Computed values

| Compound | Space group | Case | Method | Remark | Result |
|---|---|---|---|---|---|
| HfMn2Cu | P4/mmm | - | hybrid DFT (HSE06) | - | DOS near E$_{F}$ (about ±0.2 eV) 0.581 states/eV per atom; electron spin polarization in an energy window around E$_{F}$ -57.33 %; maximum spin magnetic moment on a single atom 3.659 Bohr magnetons |
| ThSi2-type yttrium disilicide | - | +3.6% biaxial strain in the (001) plane, other dimensions held | DFT (r2SCAN) | - | DOS near E$_{F}$ (about ±0.2 eV) 0.443 states/eV per atom; strain energy per atom 27.29 meV/atom; ⟨σ$_{∥}$⟩ (tension positive) 5.568 GPa |
| L12 TiPd$_{3}$ | - | -2.4% biaxial strain in the (111) plane | mBEEF | doubtful: the average over energy may be far from the value at the Fermi level itself, and can even change the other way | DOS near E$_{F}$ (about ±0.2 eV) 0.365 states/eV per atom; Fermi velocity averaged over the Fermi surface 2.667 10⁵ m/s |
| CaRhFeAsP | Imm2 | +2.25% shear strain between [010] and [001] | mBEEF | - | DOS near E$_{F}$ (about ±0.2 eV) 0.378 states/eV per atom; strain energy per atom 0.892 meV/atom; σ$_{shear}$ 0.774 GPa |
| LuTl$_{3}$ | Pm$\bar{3}$m | - | r²SCAN+rVV10 | doubtful | DOS near E$_{F}$ (about ±0.2 eV) 0.435 states/eV per atom |
| ZrHf4Co | P4/mmm | +1.2% uniaxial strain along [001] | DFT (PBEsol) | - | DOS near E$_{F}$ (about ±0.2 eV) 1.054 states/eV per atom; strain energy per atom 0.856 meV/atom; uniaxial normal stress (compression negative) 1.000 GPa |
| Mg$_{2}$Rh$_{2}$Ga$_{3}$ | C2/m | - | DFT (PBEsol) | - | DOS near E$_{F}$ (about ±0.2 eV) 0.341 states/eV per atom |
| RuRhNiAg | Cmm2 | - | DFT (r2SCAN) | - | DOS near E$_{F}$ (about ±0.2 eV) 1.302 states/eV per atom; Fermi velocity averaged over the Fermi surface 2.851 10⁵ m/s |